Calculations on CaMnBi2 [#119] with PET-OMat-S (machine-learned potential) (remark: without LO-TO splitting) yield a highest Γ-point phonon frequency of 170 cm^-1.

Calculations on ZnSnO3 [R32] (-1% biaxial strain in the (0001) plane) with PBEsol+D3 yield a volume per atom of 11.3 Å3/atom.

With PBEsol, we obtain for ZnSe2 (zinc diselenide) [#205] (using the CdSe2 cell parameters) an average nearest-neighbour interatomic distance of 2.537 angstrom and a ⟨d⟩ from the Zn site to its 6 NNs of 2.790 angstrom.

With PBE, we obtain for La5MnPb3 [#193] a largest on-site spin moment of 3.420 Bohr magnetons.

With LAK, we obtain for W3TeO12 [#38] (remark: doubtful: it includes the strain energy of another functional's geometry) a ΔEf of -2.04 eV/atom.

With LDA, we obtain for HfTiSe4 [#12] (remark: doubtful: it includes the strain energy of another functional's geometry) a ΔEf of -1.27 eV/atom.

Calculations on SnSi4C5 [#156] ((11-20) in-plane biaxial strain of +1.5%) with B3LYP yield a computed minimum direct band gap of 3.650 eV.

Calculations on Ge4SSeTe2 [P2/m] with optB88-vdW (remark: doubtful) yield a directional harmonic mean hole mass ⟨1/mh*⟩⁻¹ of 0.058 m₀.

Calculations on MgCo3O4 [P3m1] with MACE-MPA-0 (machine-learned potential) (remark: not the ground state) yield a volume per atom of 12.4 Å3/atom.

Calculations on CuInGeS4 [#82] ((001) in-plane biaxial strain of +2.4%) with CHGNet 0.3.0 (machine-learned potential) yield a volume per atom of 23.2 Å3/atom.

When SiO2 (P3221) is measured, the formation enthalpy is -910.9 kJ/mol (low quartz (α-quartz), 298 K). With AM05, we obtain for α-quartz SiO2 [P3221] a ΔEf of -2.74 eV/atom.

Calculations on CoPd3Ge2Si2 [#6] (at a pressure of 6 GPa) with rSCAN yield a DOS within ~0.2 eV of EF of 0.270 states/eV per atom.

Calculations on LiFeS2 [#12] with rSCAN (remark: doubtful) yield a DOS within ~0.4 eV of EF of 0.304 states/eV per atom.

Calculations on TaNiSi2 [#139] with PBEsol yield a volume per atom of 13.3 Å3/atom.

Calculations on MoRu9 [P-6m2] (-1% biaxial strain in the (0001) plane) with PBE yield a DOS within ~0.2 eV of EF of 0.850 states/eV per atom.

Calculations on BaSrNiAsO6 [F-43m] (+1% uniaxial strain along [001]) with PET-MAD-S 1.6 (machine-learned potential) yield a volume per atom of 11.7 Å3/atom.